Formula & System & Theory & Remark & Result \\
\hline
Al(iPr-amd)(C2H5)2 adsorbed on Al/Co-terminated CoAl(110) & iPr-amd: N,N'-diisopropylacetamidinate & rev-vdW-DF2 & some starts fell apart, so it may be short-lived & shortest Al–Co bond length between adsorbate and surface 2.42 Å; shortest Al(adsorbate)–Al(surface) bond length 3.06 Å; shortest N–Al bond length between adsorbate and surface 2.05 Å; shortest N–Co bond length between adsorbate and surface 2.04 Å; d$_{max}$(Al-C) within the adsorbate 2.03 Å; longest C-C bond length in the adsorbate 1.54 Å \\
AlCl2 adsorbed on Co(0001) & - & rev-vdW-DF2 & some starts fell apart, so it may be short-lived & shortest Al–Co bond length between adsorbate and surface 2.42 Å; shortest Cl–Co bond length between adsorbate and surface 2.45 Å; d$_{max}$(Al-Cl) within the adsorbate 2.25 Å \\
AlMe3 adsorbed on bare CoSi2(111), ending in a Si-Co-Si trilayer & associative (non-dissociative) adsorption at 0.91 nm⁻² & vdW-DF2 & at best metastable, as a reacted form is lower in r2SCAN+rVV10 & shortest bond from adsorbate Al to surface Co 2.69 Å \\